* AuAg4In [Cmmm], (100) surface, 6.1 Å film: PET-OMat-S (machine-learned potential) surface formation energy 0.8 J/m^2
* Ba2CuAgAs2 [Amm2]: GGA-PBEsol density of electronic states g(E) within roughly 0.4 eV on either side of the Fermi level 0.116 states/eV per atom
* PdCu2 [I4/mmm]: r²SCAN volume 13 Å³/atom
* MoPt3 [P63/mmc]: LDA density of electronic states g(E) within roughly 0.4 eV on either side of the Fermi level 0.832 states/eV per atom
* WSi2C3(100) [I-4m2], 6.2 Å thick layer: r²SCAN valence band maximum below the vacuum level 5.1 eV
* Nb2Ru2CN [Imma]: PET-OMat-S (machine-learned potential) heat of formation -0.4 eV per atom
* KAlSe2 [C2/c]: GGA-PBEsol threshold energy for strong absorption (10 per micrometer) 3.699 eV, R at 589 nm 16.58 %, optical constant n at 589 nm 2.373, extinction coefficient at 589 nm 0.000, optical constant n at 193 nm 2.179, extinction coefficient at 193 nm 1.928
* V2NbMoS8 [Imm2], Hf-for-vanadium substitution (Hf_V), sublattice concentration 1/4: HSE06+D3(BJ) cell spin magnetic moment 3.002 μB, largest atomic spin magnetic moment 1.113 μB